First-principles data

Calculations on the boron–phosphorus complex (B_Ga–P_N) in α-GaN (charge +1, spin 1/2, about Cs symmetry, nucleus: P with 1 B at 2.15 Å and 3 Ga at 2.25 to 2.26 Å, part of the defect and with the most spin) with r²SCAN on HSE06 geometries (remark: this charge is never the stable one; the isotropic part lacks core polarization) yield a ³¹P Fermi contact hyperfine constant of 213 MHz and an axial hyperfine parameter b of phosphorus-31 (with A∥ = a + 2b) of 131 MHz.
Calculations on Si on Ga's site next to a vacancy of Ga in zinc-blende GaP (space group F-43m) (charge 0, spin 1, about Cs symmetry, nucleus: P with 3 Ga at 2.33 to 2.35 Å, 3.59 Å from the atom with the most spin) with HSE06 (remark: the isotropic part lacks core polarization) yield a ³¹P Fermi contact hyperfine constant of 178 MHz and an axial hyperfine parameter b of phosphorus-31 (with A∥ = a + 2b) of 23.7 MHz.
With r²SCAN on HSE06 geometries, we obtain for the carbon–carbon complex (C_P–C_P) in zincblende InP (charge +1, spin 1/2, about Cs symmetry, nucleus: P with 4 In at 2.54 to 2.61 Å, 4.88 Å from the atom with the most spin, mean of 2 alike) (remark: this charge is never the stable one; the isotropic part lacks core polarization) a ³¹P Fermi contact hyperfine constant of 88.3 MHz and an axial hyperfine parameter b of phosphorus-31 (with A∥ = a + 2b) of 9.15 MHz.